First-principles data

DFT-HSE06 predicts that the Ge-Hf pair (Ge_Al–Hf_Al) in alpha-aluminum oxide (charge -1, spin 1/2, about C3 symmetry, nucleus: O with 2 Al at 1.78 to 1.79 Å and 1 Hf at 2.00 Å, 2.66 Å from the atom with the most spin, mean of 3 alike) has a ¹⁷O Fermi contact term of -4.10 MHz, an axial component of the ¹⁷O hyperfine tensor, (A∥ − A_iso)/2 of -2.86 MHz, an eQV_zz/h at the ¹⁷O nucleus of -3.58 MHz, a quadrupolar asymmetry parameter ηQ of 0.57, a net spin within the atom's Voronoi cell of 0.022 electrons and a p-orbital spin population in the atom's PAW sphere of 0.010 electrons. r2SCAN on HSE06 geometries predicts that the La-W pair (La_Hf–W_Hf) in monoclinic hafnia (charge +2, spin 1/2, about C1 symmetry, nucleus: O with 1 O at 2.09 Å and 4 Hf at 2.19 to 2.56 Å, with the most spin) (remark: in a test radical the isotropic part was over 25% off the all-electron value) has a ¹⁷O Fermi contact term of -95.0 MHz and an axial component of the ¹⁷O hyperfine tensor, (A∥ − A_iso)/2 of -77.2 MHz. r2SCAN on HSE06 geometries predicts that Nb on Zr's site next to Sr on Zr's site in monoclinic ZrO2 in P21/c (charge 0, spin 1/2, about C1 symmetry, nucleus: O with 1 O at 2.09 Å and 4 Zr at 2.21 to 2.48 Å, 2.09 Å from the atom with the most spin) (remark: this charge is never the stable one; in a test radical the isotropic part was over 25% off the all-electron value) has a ¹⁷O Fermi contact term of -97.4 MHz and an axial component of the ¹⁷O hyperfine tensor, (A∥ − A_iso)/2 of -69.5 MHz. DFT-HSE06 predicts that La on Zr's site next to Y on Zr's site in HfZrO4 in Pc (polar orthorhombic phase, Hf and Zr in alternate (001) planes, charge -1, spin 1/2, about C1 symmetry, nucleus: O with 1 Hf at 2.06 Å, 1 O at 2.12 Å, 1 Y at 2.23 Å and 1 La at 2.29 Å, with the most spin) (remark: this charge is never the stable one) has a ¹⁷O Fermi contact term of -58.5 MHz, an axial component of the ¹⁷O hyperfine tensor, (A∥ − A_iso)/2 of -89.7 MHz, an eQV_zz/h at the ¹⁷O nucleus of -9.79 MHz, a quadrupolar asymmetry parameter ηQ of 0.30, a net spin within the atom's Voronoi cell of 0.551 electrons and a l = 0 projected spin population in the atom's PAW sphere of 0.011 electrons.